Relaxed structures from a DFT study of these cases:
- a regular As-As bond with added N near the interface of Al2O3 on As-terminated In0.5Ga0.5As(001)
- a regular As-As bond near the interface of Al2O3 on As-terminated In0.5Ga0.5As(001)

They can include metastable forms and reference structures, such as a clean host or a free molecule. Learned potentials proposed many of the starting structures, and made any amorphous part.

A periodic cell (Al58As56Ga24H4In24NO81, net moment 1 μB), relaxed in r2SCAN:
248
Lattice="11.849 0 0 0 11.7451 0 -0.5169 -0.4714 31.2563" pbc="T T T"
As 0.934 0.709 0.236
As 4.141 4.7 0.213
As 7.953 2.052 0.258
As 8.12 7.719 0.274
As 10.635 4.79 0.415
H 5.248 5.719 0.432
As 0.654 6.458 0.493
As 3.458 9.31 0.63
As 9.603 9.678 0.658
In 11.803 2.72 1.577
In 5.789 8.695 1.551
Ga 2.647 11.426 1.607
In 5.72 2.911 1.675
Ga 8.519 -0.023 1.755
Ga 2.615 5.685 1.905
Ga 9.005 5.903 1.872
In 11.697 8.568 1.881
As 4.11 1.267 3.015
As 10.084 1.349 3.128
As 7.384 4.377 3.123
As 4.182 7.161 3.19
As 7.25 10.136 3.223
As 1.42 4.08 3.311
As 1.394 10.09 3.311
As 10.141 7.251 3.523
Ga 8.688 2.793 4.584
In 5.654 11.628 4.647
Ga 2.854 2.68 4.675
In 5.712 5.68 4.692
Ga 2.806 8.6 4.683
In 11.587 11.574 4.672
In 11.719 5.606 4.784
Ga 8.653 8.709 4.772
As 1.431 1.242 6.133
As 7.327 1.317 6.093
As 4.178 4.154 6.171
As 10.027 4.185 6.173
As 1.459 7.139 6.182
As 7.298 7.172 6.17
As 4.125 10.112 6.156
As 10.045 10.13 6.213
In 11.684 2.723 7.593
Ga 2.804 5.647 7.6
Ga 8.679 5.698 7.618
In 5.723 8.649 7.631
In 11.668 8.606 7.627
Ga 2.761 11.539 7.641
Ga 8.674 11.605 7.602
In 5.771 2.725 7.657
As 4.151 1.257 9.119
As 10.075 1.27 9.067
As 1.421 4.208 9.067
As 7.339 4.229 9.124
As 4.155 7.112 9.063
As 10.048 7.15 9.107
As 1.412 10.067 9.123
As 7.332 10.124 9.079
Ga 8.739 2.739 10.523
Ga 2.785 2.76 10.542
In 11.643 5.636 10.542
Ga 2.797 8.548 10.526
In 5.71 5.679 10.593
Ga 8.674 8.652 10.552
In 5.762 11.547 10.6
In 11.645 11.549 10.565
As 1.4 1.319 11.993
As 7.39 1.308 12.03
As 10.091 4.133 12.037
As 1.424 7.08 11.99
As 7.299 7.18 12.033
As 4.192 9.982 11.993
As 4.133 4.19 12.09
As 10.036 10.108 12.052
Ga 2.809 11.523 13.292
Ga 8.666 5.635 13.376
In -0.174 8.573 13.393
In 5.812 2.751 13.53
Ga 2.708 5.626 13.545
Ga 8.734 -0.107 13.554
In -0.156 2.718 13.595
In 5.749 8.604 13.628
As 1.361 10.195 14.733
As 4.219 1.108 14.789
As 10.099 7.009 14.774
As 7.34 4.322 15.001
As 4.015 7.123 15.031
As 7.427 10.133 15.024
As 10.127 1.301 15.169
As 1.423 4.129 15.159
Ga 2.599 8.756 16.248
Ga 8.964 8.575 16.261
Ga 2.909 2.428 16.367
In 5.737 -0.203 16.506
Ga 8.711 2.911 16.498
In 5.573 5.614 16.539
In 11.524 5.632 16.482
In -0.149 11.376 16.554
As 7.044 7.601 17.421
As 0.67 7.843 17.515
H 8.47 0.384 17.843
As 2.045 0.509 17.813
As 4.567 3.497 17.768
As 7.35 1.407 17.858
As 10.641 9.385 17.936
As 3.799 10.248 17.885
As 9.959 4.487 18.266
H 1.122 7.652 18.943
Al 3.006 4.038 19.426
N 4.235 9.681 19.483
O 9.656 -0.231 19.744
O 1.395 4.731 19.715
O 6.855 5.928 19.821
Al 6.923 7.935 19.838
O 0.041 1.988 19.916
Al -0.15 3.781 19.877
Al 8.599 5.756 19.986
O 6.985 9.706 19.983
Al 1.628 1.104 20.134
O 4.588 0.555 20.169
Al 7.455 1.813 20.323
O 8.765 7.524 20.395
Al 5.505 10.849 20.438
Al 10.431 1.081 20.49
O 9.164 2.37 20.527
O 2.752 2.553 20.521
O 3.811 5.252 20.523
Al 8.315 10.736 20.494
O 6.1 2.923 20.721
Al 4.503 2.101 20.758
O 7.111 0.207 20.945
Al 5.451 5.872 20.896
O 5.434 7.632 20.917
Al 2.115 5.926 21.01
Al 4.001 8.734 21.082
O 2.553 7.645 21.22
O 1.177 -0.066 21.311
O 11.171 3.903 21.599
O 8.742 5.001 21.609
O 0.37 6.442 21.574
Al 9.818 8.295 21.661
O -0.337 8.955 21.812
O 9.083 9.912 21.869
Al 9.35 3.37 22.021
O 4.743 10.172 21.968
O 10.547 0.783 22.262
Al 1.072 7.926 22.35
O 6.229 5.229 22.41
Al 0.633 10.452 22.379
O 4.38 2.77 22.484
Al 6.166 3.429 22.477
O 1.999 4.852 22.481
O 7.78 2.592 22.603
Al 0.195 5.064 22.637
Al 2.733 3.339 22.887
Al 7.919 5.947 22.94
O 9.267 7.214 22.994
O 1.903 9.442 23.012
Al 9.717 10.86 23.217
Al 11.434 1.892 23.331
O 1.254 2.511 23.332
Al 4.805 10.994 23.539
O 5.894 0.807 23.737
O 10.099 3.023 23.675
O 4.013 7.607 23.823
O 11.386 10.745 23.819
O 8.485 0.075 24
Al 7.477 1.526 23.996
O 1.185 7.325 24.036
O 3.543 0.564 24.117
O 6.122 3.214 24.31
O -0.401 5.194 24.329
O 7.086 7.06 24.272
O 8.325 4.872 24.382
O 6.151 10.066 24.362
Al 4.656 1.964 24.459
Al 2.658 8.545 24.479
O 9.05 9.479 24.524
Al 8.787 7.757 24.639
O 3.242 3.345 24.666
Al 5.349 7.197 24.782
O 3.78 10.004 24.825
Al 9.966 4.316 24.907
O -0.016 1.399 24.989
Al 7.719 10.504 24.958
Al 6.699 4.678 25.142
Al 1.52 2.386 25.248
Al 0.794 6.176 25.307
Al -0.137 -0.28 25.391
O 5.136 5.494 25.362
Al 3.031 -0.287 25.653
O 7.906 1.69 25.8
Al 3.615 4.662 25.853
O 1.356 10.774 25.935
O 2.424 5.886 25.954
O 9.572 7.003 25.963
Al 5.321 9.867 25.959
O 2.479 1.309 26.299
O 4.963 1.993 26.276
O 0.951 3.637 26.292
O 5.369 8.125 26.331
O 2.22 8.443 26.265
O 10.328 0.062 26.488
O 9.863 3.475 26.455
Al 9.533 1.685 26.6
O 7.132 10.295 26.595
Al 6.578 2.343 26.777
O 6.866 4.099 26.776
O 0.287 6.732 26.928
O 4.418 11.112 26.884
Al 10.574 7.58 27.258
O 11.151 9.273 27.257
Al 1.151 9.558 27.299
Al 2.16 7.013 27.44
Al 3.515 2.042 27.549
O 3.518 3.862 27.475
Al 1.103 3.643 28.013
Al 5.222 7.634 28.041
Al 10.646 10.844 27.994
O 3.842 6.536 28.231
Al 7.709 10.025 28.248
Al 9.697 3.718 28.307
O 9.385 1.94 28.374
O 6.912 2.024 28.444
Al 6.766 4.857 28.365
O 6.599 6.592 28.447
O 8.425 8.469 28.372
O 0.483 11.137 28.383
O 1.794 8.462 28.631
Al 4.766 11.211 28.645
O 1.87 2.127 28.653
O 11.351 4.113 28.709
O 1.693 5.285 28.725
O 9.069 11.117 28.732
O 8.475 4.924 28.784
O 4.717 9.161 28.806
O 4.47 1.337 28.908
O 10.348 6.774 28.851
Al 3.611 4.908 28.98
O 6.565 11.172 29.02
Al 8.446 6.864 29.101
Al 8.011 0.801 29.21
O 5.435 4.103 29.234
O 2.998 11.043 29.217
Al -0.064 5.753 29.32
Al 1.571 0.453 29.359
Al 3.068 9.277 29.58
Al 5.677 2.358 29.704
H 9.496 9.419 30.483

A periodic cell (Al58As56Ga24H4In24NO81, charge +1), relaxed in r2SCAN:
248
Lattice="11.849 0 0 0 11.7451 0 -0.5169 -0.4714 31.2563" pbc="T T T"
As 0.915 0.728 0.233
As 7.937 2.066 0.238
As 4.138 4.721 0.219
As 8.113 7.742 0.268
As 10.657 4.854 0.417
H 5.248 5.745 0.398
As 0.68 6.518 0.509
As 3.47 9.358 0.644
As 9.601 9.701 0.644
In 11.807 2.763 1.564
In 5.796 8.728 1.559
Ga 2.65 11.475 1.605
In 5.726 2.95 1.692
Ga 8.523 0.004 1.754
Ga 2.629 5.729 1.918
Ga 9.01 5.949 1.873
In 11.696 8.623 1.894
As 4.107 1.314 3.014
As 10.088 1.394 3.114
As 7.395 4.425 3.121
As 4.195 7.205 3.195
As 7.254 10.175 3.222
As 1.423 4.119 3.304
As 1.401 10.145 3.312
As 10.145 7.295 3.525
In 5.658 -0.067 4.641
Ga 8.698 2.839 4.58
Ga 2.857 2.732 4.68
In 5.731 5.734 4.7
Ga 2.815 8.655 4.68
In 11.595 11.632 4.673
In 11.728 5.648 4.781
Ga 8.66 8.757 4.774
As 1.431 1.304 6.138
As 7.329 1.371 6.082
As 4.184 4.213 6.166
As 10.034 4.233 6.17
As 1.467 7.193 6.167
As 7.311 7.227 6.183
As 4.125 10.176 6.153
As 10.043 10.192 6.208
Ga 8.676 -0.072 7.599
In 5.781 2.787 7.647
In 11.687 2.783 7.606
Ga 2.817 5.718 7.592
Ga 8.694 5.744 7.626
In 5.741 8.733 7.623
In 11.668 8.656 7.6
Ga 2.763 11.605 7.644
As 4.176 7.195 9.043
As 4.162 1.332 9.115
As 10.059 1.341 9.078
As 1.427 4.287 9.058
As 7.355 4.269 9.131
As 10.068 7.205 9.105
As 1.384 10.133 9.098
As 7.34 10.207 9.093
Ga 2.801 2.852 10.522
Ga 2.792 8.634 10.472
Ga 8.693 8.717 10.535
In 5.791 -0.081 10.616
In 11.616 -0.143 10.559
Ga 8.742 2.793 10.575
In 11.651 5.691 10.558
In 5.748 5.767 10.561
As 1.369 1.414 11.929
As 4.158 10.097 11.918
As 1.466 7.144 11.958
As 7.367 7.231 12.024
As 7.405 1.382 12.136
As 10.091 4.212 12.087
As 4.166 4.3 12.05
As 10.018 10.157 12.08
Ga 2.792 -0.083 13.221
In -0.113 8.65 13.341
Ga 2.753 5.706 13.531
Ga 8.704 5.727 13.467
In 5.671 8.611 13.451
In -0.174 2.734 13.6
In 5.877 2.985 13.562
Ga 8.74 -0.103 13.656
As 4.147 1.378 14.649
As 1.394 10.282 14.649
As 10.316 7.009 14.818
As 4.085 7.207 14.983
As 7.064 10.237 14.965
As 1.441 4.176 15.095
As 10.137 1.315 15.235
As 7.365 4.531 15.153
Ga 2.856 9.015 16.102
Ga 2.967 2.647 16.307
In 5.479 0.013 16.371
Ga 8.728 2.986 16.548
In -0.048 11.384 16.532
In -0.117 5.658 16.572
Ga 9.632 8.396 16.625
In 5.695 6.053 16.715
As 7.476 9.237 17.223
As 1.158 7.802 17.469
H 8.345 0.35 17.72
As 2.119 0.628 17.739
As 4.619 3.74 17.725
As 7.279 1.428 17.771
N 6.359 7.852 17.752
As 3.746 10.478 17.874
As 9.982 4.52 18.238
As 11.235 9.321 18.171
H 1.799 7.548 18.819
Al 3.004 3.974 19.408
Al 6.396 7.906 19.579
O 1.369 4.636 19.74
O 9.615 11.413 19.672
Al -0.191 3.701 19.846
O -0.008 1.901 19.882
O 6.84 6.116 19.87
Al 8.632 5.846 19.958
Al 1.59 1.034 20.078
O 6.805 9.559 20.137
Al 7.43 1.714 20.219
O 9.169 7.468 20.236
O 4.546 0.355 20.378
Al 10.376 0.987 20.447
Al 8.319 10.547 20.409
O 9.117 2.28 20.496
O 2.751 2.455 20.458
O 3.767 5.146 20.584
O 6.054 2.77 20.718
Al 5.648 10.846 20.744
Al 4.449 1.968 20.801
O 7.178 0.098 20.939
Al 5.391 5.816 20.893
O 5.141 7.58 20.907
Al 2.053 5.818 21.031
O 1.204 -0.13 21.288
O 2.519 7.494 21.395
O 8.678 4.952 21.542
O 11.119 3.817 21.566
O 0.298 6.373 21.616
Al 9.916 8.202 21.614
O 9.118 9.817 21.817
O -0.279 8.918 21.861
Al 9.3 3.319 21.967
Al 3.959 8.382 22.02
O 4.703 10.046 22.059
O 10.517 0.708 22.228
O 6.187 5.167 22.373
Al 1.032 7.825 22.404
Al 0.691 10.396 22.374
O 4.324 2.701 22.491
Al 6.133 3.356 22.451
O 1.921 4.772 22.514
O 7.755 2.561 22.61
Al 0.113 4.966 22.627
Al 2.686 3.277 22.911
Al 7.902 5.901 22.889
O 9.263 7.15 22.951
O 1.999 9.37 22.998
Al 9.723 10.804 23.16
Al 11.383 1.824 23.32
O 1.22 2.417 23.343
O 10.065 2.986 23.641
Al 4.77 10.985 23.612
O 5.867 0.77 23.696
O 4.066 7.703 23.703
O 11.409 10.716 23.795
O 8.475 0.013 23.965
Al 7.469 1.464 23.972
O 3.524 0.516 24.149
O 1.182 7.325 24.112
O 7.065 7.065 24.193
O 6.067 3.177 24.287
O 11.407 5.153 24.32
O 8.277 4.847 24.355
O 6.13 10.046 24.386
Al 4.626 1.94 24.453
O 9.052 9.433 24.486
Al 8.796 7.71 24.588
Al 2.568 8.556 24.585
O 3.207 3.309 24.672
Al 5.375 7.189 24.766
Al 9.916 4.274 24.882
O 3.756 9.956 24.866
O -0.091 1.373 25.012
Al 7.73 10.453 24.959
Al 6.654 4.628 25.108
Al 1.46 2.35 25.26
O 5.095 5.49 25.278
Al 0.769 6.088 25.327
Al -0.169 -0.327 25.39
Al 3.004 -0.315 25.696
O 7.874 1.646 25.773
Al 3.591 4.631 25.85
O 2.429 5.882 25.938
O 9.55 6.969 25.937
O 1.332 10.716 25.925
Al 5.329 9.846 26.006
O 2.432 1.281 26.308
O 4.929 1.961 26.264
O 0.93 3.65 26.271
O 5.325 8.085 26.306
O 2.227 8.42 26.339
O 9.825 3.436 26.429
O 10.278 -0.005 26.472
Al 9.51 1.639 26.577
O 7.128 10.242 26.597
O 6.805 4.074 26.747
Al 6.549 2.307 26.761
O 0.263 6.7 26.912
O 4.415 11.106 26.886
Al 10.546 7.538 27.249
O 11.128 9.232 27.268
Al 1.119 9.536 27.351
O 3.496 3.843 27.469
Al 2.111 6.959 27.491
Al 3.483 2.023 27.555
Al 1.075 3.638 28.005
Al 5.189 7.598 28.039
Al 10.61 10.804 27.995
O 3.816 6.502 28.235
O 9.366 1.903 28.349
Al 9.67 3.683 28.284
Al 6.74 4.828 28.347
Al 7.69 9.991 28.266
O 6.89 1.994 28.423
O 6.574 6.564 28.426
O 8.41 8.435 28.36
O 0.451 11.118 28.37
O 1.841 2.119 28.638
O 11.322 4.081 28.697
O 1.657 5.278 28.711
O 1.749 8.425 28.675
O 9.042 11.09 28.739
Al 4.74 11.199 28.655
O 8.447 4.885 28.761
O 10.317 6.733 28.84
O 4.685 9.135 28.776
O 4.444 1.319 28.909
Al 3.6 4.877 28.994
O 6.537 11.143 29.015
Al 8.425 6.837 29.105
Al 7.99 0.781 29.208
O 5.414 4.074 29.218
O 2.958 11.018 29.177
Al 1.536 0.441 29.356
Al -0.12 5.71 29.37
Al 3.043 9.256 29.586
Al 5.666 2.335 29.703
H 9.514 9.431 30.473

A periodic cell (Al58As56Ga24H4In24NO81, net moment 1 μB), relaxed in r2SCAN:
248
Lattice="11.849 0 0 0 11.7451 0 -0.5169 -0.4714 31.2563" pbc="T T T"
As 0.927 0.707 0.231
As 7.947 2.038 0.241
As 4.139 4.71 0.226
As 8.116 7.739 0.254
As 10.63 4.799 0.416
H 5.251 5.723 0.451
As 0.647 6.472 0.508
As 3.456 9.321 0.617
As 9.603 9.692 0.644
In 5.783 8.707 1.549
In 11.799 2.724 1.573
Ga 2.642 11.431 1.608
In 5.727 2.901 1.68
Ga 8.516 -0.019 1.756
Ga 2.61 5.697 1.914
Ga 8.998 5.916 1.863
In 11.685 8.582 1.892
As 4.107 1.268 3.018
As 10.081 1.355 3.124
As 7.383 4.385 3.117
As 4.18 7.173 3.19
As 7.248 10.142 3.221
As 1.415 4.084 3.308
As 1.393 10.098 3.315
As 10.129 7.257 3.524
Ga 8.69 2.801 4.586
Ga 2.851 2.688 4.678
In 5.71 5.686 4.69
Ga 2.805 8.608 4.69
In 5.655 11.632 4.657
In 11.585 11.584 4.675
In 11.715 5.612 4.786
Ga 8.646 8.716 4.778
As 1.428 1.252 6.133
As 7.332 1.325 6.095
As 4.177 4.162 6.168
As 10.027 4.189 6.177
As 1.46 7.143 6.183
As 7.288 7.182 6.171
As 4.129 10.112 6.166
As 10.044 10.138 6.212
In 11.683 2.726 7.607
Ga 2.808 5.654 7.607
Ga 8.674 5.708 7.615
In 11.67 8.615 7.627
Ga 2.762 11.551 7.639
Ga 8.678 11.611 7.611
In 5.774 2.737 7.657
In 5.715 8.643 7.658
As 4.154 1.267 9.111
As 10.081 1.269 9.084
As 1.43 4.213 9.073
As 7.337 4.247 9.12
As 4.152 7.101 9.095
As 10.044 7.161 9.096
As 1.418 10.076 9.117
As 7.332 10.133 9.085
Ga 2.804 2.77 10.548
Ga 8.731 2.755 10.517
In 11.639 5.647 10.528
Ga 2.791 8.565 10.54
In 5.719 5.67 10.634
Ga 8.676 8.658 10.556
In 11.667 11.548 10.584
In 5.753 11.557 10.604
As 1.441 1.317 11.999
As 7.367 1.342 12.015
As 10.096 4.143 12.021
As 1.39 7.104 11.987
As 7.303 7.204 12.044
As 4.202 9.982 12.002
As 4.152 4.161 12.133
As 10.037 10.119 12.055
Ga 2.849 11.528 13.323
Ga 8.671 5.64 13.364
In 11.615 8.543 13.438
Ga 8.696 -0.085 13.521
Ga 2.715 5.665 13.505
In -0.134 2.726 13.56
In 5.801 2.69 13.629
In 5.774 8.643 13.671
As 1.323 10.221 14.713
As 10.025 7.003 14.846
As 4.296 0.951 14.93
As 7.333 4.367 14.992
As 4.039 7.113 15.006
As 7.48 10.169 15.034
As 10.116 1.326 15.1
As 1.45 4.152 15.093
Ga 2.644 8.787 16.152
Ga 2.979 2.504 16.264
Ga 8.764 2.976 16.419
Ga 8.804 8.484 16.407
In 11.573 5.637 16.451
In 11.564 11.34 16.503
In 5.683 5.737 16.617
In 5.864 11.367 16.788
As 6.633 7.997 17.441
As 0.712 7.852 17.464
As 1.867 0.644 17.696
As 4.636 3.53 17.67
As 7.43 1.507 17.797
H 8.596 0.532 17.873
As 10.645 9.329 17.943
As 3.248 10.39 18.2
As 10.056 4.458 18.253
N 4.85 10.961 18.73
H 1.179 7.618 18.884
Al 3.109 3.86 19.404
O 9.669 -0.274 19.728
O 6.951 5.777 19.745
O 1.488 4.558 19.753
Al 6.955 7.806 19.822
O 0.021 1.94 19.94
Al -0.115 3.723 19.883
Al 8.694 5.688 19.945
Al 1.566 1.024 20.074
Al 7.452 1.796 20.224
O 6.993 9.555 20.151
O 2.88 2.299 20.381
O 8.808 7.45 20.365
Al 8.332 10.656 20.445
Al 10.412 1.042 20.497
O 9.148 2.331 20.542
O 3.873 5.069 20.536
Al 5.566 10.768 20.488
O 7.113 0.159 20.763
O 6.024 2.75 20.785
Al 5.55 5.642 20.79
Al 2.18 5.778 20.998
O 5.489 7.391 20.965
Al 4.465 1.906 21.07
O 1.143 -0.153 21.251
O 2.661 7.455 21.343
O 4.614 0.285 21.474
O 0.4 6.354 21.516
O 11.215 3.813 21.624
O 8.83 4.971 21.595
Al 9.828 8.255 21.628
O -0.312 8.86 21.781
O 9.14 9.895 21.838
Al 4.21 8.169 21.949
O 4.803 9.791 21.891
Al 9.372 3.329 22.031
O 10.555 0.774 22.273
Al 1.1 7.83 22.304
Al 0.625 10.368 22.332
O 6.3 5.141 22.371
Al 6.178 3.363 22.536
O 2.011 4.839 22.539
O 4.343 2.866 22.593
Al 0.199 5.023 22.631
O 7.814 2.618 22.652
Al 7.959 5.89 22.898
O 9.253 7.198 22.974
O 1.912 9.374 22.957
Al 2.744 3.396 23.08
Al 9.728 10.857 23.191
Al 4.795 11.184 23.19
Al 11.455 1.895 23.326
O 1.28 2.51 23.393
O 10.116 3.009 23.702
O 4.088 7.656 23.684
O 5.944 0.923 23.75
O 11.393 10.687 23.789
O 8.498 0.079 23.973
Al 7.542 1.555 24.035
O 1.224 7.295 24.023
O 3.58 0.597 24.123
O 6.075 10.18 24.215
O -0.393 5.19 24.321
O 7.071 7.016 24.267
O 6.127 3.272 24.371
O 8.355 4.881 24.385
Al 4.687 1.987 24.532
Al 2.578 8.588 24.494
O 8.999 9.468 24.469
Al 8.78 7.745 24.613
O 3.245 3.354 24.793
Al 5.365 7.2 24.784
O 3.708 9.98 24.772
Al 9.979 4.313 24.92
Al 7.659 10.504 24.852
O -0.02 1.364 24.982
Al 6.718 4.749 25.145
Al 1.487 2.356 25.312
Al 0.792 6.166 25.307
Al -0.152 -0.319 25.364
O 5.111 5.533 25.363
Al 3.032 -0.292 25.61
O 7.936 1.711 25.822
Al 5.262 9.921 25.813
Al 3.628 4.678 25.935
O 9.57 7.009 25.94
O 1.351 10.756 25.906
O 2.421 5.885 25.958
O 2.478 1.285 26.323
O 4.974 2.015 26.33
O 0.92 3.625 26.327
O 5.31 8.172 26.264
O 2.199 8.421 26.264
O 10.33 0.058 26.472
O 9.873 3.489 26.476
O 7.088 10.27 26.488
Al 9.561 1.692 26.616
Al 6.6 2.394 26.776
O 6.863 4.155 26.779
O 4.406 11.116 26.83
O 0.267 6.732 26.91
Al 10.56 7.591 27.244
O 11.152 9.278 27.23
Al 1.149 9.567 27.298
O 3.498 3.867 27.532
Al 2.129 6.997 27.464
Al 3.507 2.039 27.575
Al 1.102 3.661 28.046
Al 5.204 7.666 27.994
Al 10.641 10.842 27.975
Al 7.698 10.036 28.142
O 3.845 6.541 28.208
Al 9.695 3.729 28.331
O 8.436 8.485 28.299
O 9.401 1.944 28.387
O 6.927 2.064 28.444
Al 6.766 4.892 28.375
O 6.589 6.631 28.404
O 0.478 11.136 28.37
O 1.787 8.467 28.628
Al 4.762 11.206 28.591
O 1.861 2.133 28.668
O 11.35 4.131 28.737
O 1.68 5.333 28.726
O 9.052 11.117 28.68
O 8.475 4.954 28.786
O 10.345 6.802 28.848
O 4.705 9.177 28.778
O 4.477 1.333 28.915
O 6.565 11.181 28.931
Al 3.624 4.933 29.017
Al 8.445 6.901 29.083
Al 7.998 0.795 29.186
O 5.443 4.128 29.246
O 2.989 11.049 29.177
Al -0.083 5.776 29.346
Al 1.561 0.451 29.354
Al 3.065 9.29 29.57
Al 5.682 2.369 29.701
H 9.496 9.444 30.47

A periodic cell (Al58As56Ga24H4In24NO81, net moment 1 μB), relaxed in r2SCAN:
248
Lattice="11.849 0 0 0 11.7451 0 -0.5169 -0.4714 31.2563" pbc="T T T"
As 0.915 0.713 0.221
As 7.944 2.037 0.242
As 4.139 4.715 0.231
As 8.108 7.747 0.25
As 10.625 4.813 0.416
H 5.25 5.73 0.454
As 0.645 6.482 0.506
As 3.443 9.333 0.625
As 9.59 9.701 0.646
In 11.789 2.733 1.566
In 5.77 8.717 1.55
Ga 2.627 11.446 1.607
In 5.717 2.909 1.684
Ga 8.504 -0.012 1.76
Ga 2.601 5.708 1.913
Ga 8.987 5.931 1.86
In 11.675 8.594 1.887
As 4.084 1.287 3.018
As 10.065 1.373 3.119
As 7.369 4.402 3.112
As 4.162 7.188 3.189
As 7.224 10.163 3.22
As 1.395 4.102 3.304
As 1.373 10.117 3.312
As 10.11 7.279 3.521
Ga 8.671 2.821 4.581
Ga 2.826 2.711 4.678
In 5.691 5.702 4.686
Ga 2.784 8.627 4.686
In 5.626 11.649 4.656
In 11.563 11.604 4.671
In 11.693 5.631 4.782
Ga 8.622 8.741 4.772
As 1.392 1.283 6.129
As 7.3 1.353 6.087
As 4.146 4.192 6.165
As 9.998 4.217 6.172
As 1.429 7.171 6.178
As 7.256 7.212 6.163
As 4.093 10.136 6.164
As 10.011 10.17 6.208
Ga 8.642 -0.1 7.606
In 5.74 2.765 7.649
In 11.647 2.756 7.607
Ga 2.775 5.687 7.605
Ga 8.64 5.741 7.605
In 11.636 8.647 7.619
Ga 2.716 11.576 7.63
In 5.687 8.676 7.654
As 4.11 1.291 9.088
As 10.03 1.312 9.086
As 1.391 4.25 9.068
As 7.293 4.288 9.11
As 4.106 7.15 9.091
As 10.001 7.203 9.085
As 1.357 10.125 9.117
As 7.297 10.172 9.085
Ga 2.763 2.79 10.524
Ga 8.676 2.8 10.517
In 11.596 5.696 10.513
Ga 2.736 8.619 10.529
In 5.703 -0.151 10.591
In 5.676 5.717 10.62
Ga 8.645 8.702 10.559
In 11.591 11.584 10.598
As 1.383 1.359 11.988
As 7.298 1.385 12.012
As 10.043 4.204 12.007
As 1.328 7.172 11.971
As 7.258 7.254 12.035
As 4.15 10.032 11.997
As 4.108 4.185 12.089
As 9.978 10.154 12.097
Ga 2.778 -0.175 13.314
Ga 2.665 5.695 13.422
Ga 8.637 5.709 13.359
Ga 8.59 -0.055 13.533
In -0.198 2.777 13.535
In 11.604 8.619 13.488
In 5.76 2.762 13.625
In 5.716 8.678 13.657
As 1.386 10.226 14.785
As 4.137 1.108 14.914
As 3.967 7.11 14.914
As 9.938 7.108 14.862
As 10.042 1.366 15.048
As 1.333 4.298 15.028
As 7.325 4.417 14.998
As 7.259 10.314 15.092
Ga 2.799 2.696 16.235
Ga 2.829 8.868 16.244
Ga 8.723 8.718 16.311
Ga 8.764 3.023 16.43
In 11.523 11.414 16.437
In 5.532 5.713 16.503
In 11.533 5.796 16.478
In 5.607 -0.061 16.838
As 6.619 7.86 17.516
As 0.733 7.984 17.475
As 1.66 0.946 17.583
As 4.594 3.532 17.612
H 8.528 0.506 17.826
As 7.435 1.562 17.81
As 10.595 9.427 17.901
As 4.429 9.068 18.215
As 10.104 4.466 18.252
N 4.916 10.775 18.673
H 1.047 7.688 18.928
Al 3.133 3.841 19.397
O 9.687 -0.274 19.73
O 1.522 4.541 19.768
O 6.995 5.743 19.778
Al -0.074 3.699 19.888
Al 7.001 7.752 19.909
Al 1.619 0.984 20.025
O 0.066 1.916 19.964
Al 8.741 5.645 19.966
Al 7.493 1.777 20.24
O 7.045 9.503 20.172
O 2.926 2.261 20.345
O 8.855 7.414 20.368
Al 8.366 10.63 20.443
Al 10.452 1.024 20.504
O 9.19 2.317 20.55
O 3.911 5.033 20.546
Al 5.597 10.738 20.46
O 7.142 0.131 20.748
O 6.053 2.729 20.792
Al 5.588 5.593 20.819
Al 2.218 5.755 21.008
Al 4.492 1.89 21.075
O 5.567 7.338 21.059
O 1.19 -0.218 21.177
O 4.645 0.261 21.434
O 2.702 7.425 21.362
O 0.433 6.334 21.521
O 11.251 3.792 21.631
O 8.871 4.946 21.617
Al 9.865 8.228 21.635
O -0.277 8.834 21.772
O 9.182 9.872 21.836
O 4.846 9.771 21.889
Al 9.413 3.305 22.042
Al 4.249 8.148 21.959
O 10.605 0.748 22.275
Al 1.136 7.81 22.305
Al 0.661 10.347 22.309
O 6.338 5.091 22.396
O 4.364 2.84 22.598
Al 6.21 3.318 22.551
O 2.04 4.818 22.551
Al 0.228 5.007 22.637
O 7.852 2.586 22.651
Al 7.986 5.859 22.914
O 9.274 7.177 22.978
O 1.943 9.356 22.957
Al 2.772 3.379 23.097
Al 9.762 10.828 23.195
Al 4.842 11.171 23.167
Al -0.36 1.875 23.332
O 1.317 2.478 23.399
O 5.977 0.916 23.715
O 10.149 2.984 23.712
O 4.113 7.636 23.695
O 11.432 10.661 23.782
O 8.532 0.055 23.971
Al 7.577 1.531 24.039
O 1.246 7.278 24.026
O 3.624 0.558 24.12
O 6.1 10.178 24.22
O -0.367 5.17 24.326
O 7.096 6.987 24.28
O 6.162 3.238 24.384
O 8.384 4.853 24.397
Al 4.716 1.957 24.535
Al 2.602 8.565 24.5
O 9.027 9.446 24.469
Al 8.803 7.723 24.619
O 3.276 3.328 24.803
Al 5.388 7.174 24.793
O 3.731 9.944 24.792
Al 10.01 4.289 24.931
Al 7.688 10.484 24.856
O 0.009 1.336 24.985
Al 6.742 4.725 25.15
Al 1.513 2.328 25.319
Al 0.813 6.153 25.312
Al -0.124 -0.348 25.362
O 5.133 5.505 25.365
Al 3.063 -0.323 25.612
O 7.962 1.682 25.825
Al 5.287 9.899 25.815
Al 3.65 4.656 25.942
O 9.596 6.985 25.941
O 1.377 10.73 25.91
O 2.438 5.858 25.962
O 2.51 1.257 26.318
O 5.002 1.982 26.33
O 0.941 3.594 26.333
O 5.34 8.149 26.271
O 2.212 8.389 26.268
O 10.356 0.034 26.472
O 9.897 3.463 26.484
O 7.117 10.247 26.489
Al 9.586 1.666 26.626
Al 6.625 2.37 26.776
O 6.883 4.131 26.784
O 4.435 11.094 26.836
O 0.284 6.706 26.919
O 11.172 9.254 27.23
Al 10.575 7.57 27.25
Al 1.17 9.541 27.3
O 3.525 3.841 27.536
Al 2.147 6.97 27.472
Al 3.531 2.013 27.576
Al 5.222 7.645 28.001
Al 10.663 10.819 27.977
Al 1.119 3.638 28.051
Al 7.722 10.013 28.144
O 3.865 6.516 28.209
Al 9.713 3.706 28.341
O 8.46 8.461 28.294
O 9.423 1.92 28.396
O 6.949 2.039 28.443
Al 6.783 4.87 28.38
O 6.608 6.609 28.409
O 0.499 11.11 28.372
O 1.806 8.443 28.633
Al 4.783 11.183 28.597
O 1.883 2.109 28.665
O 11.369 4.108 28.745
O 1.699 5.31 28.727
O 9.073 11.096 28.68
O 8.492 4.932 28.789
O 4.72 9.154 28.788
O 4.499 1.311 28.918
O 10.359 6.78 28.851
O 6.587 11.156 28.935
Al 3.644 4.909 29.022
Al 8.46 6.881 29.088
Al 8.017 0.772 29.192
O 3.007 11.031 29.176
O 5.462 4.106 29.254
Al -0.067 5.757 29.346
Al 1.577 0.431 29.355
Al 3.078 9.274 29.576
Al 5.705 2.347 29.701
H 9.479 9.46 30.472
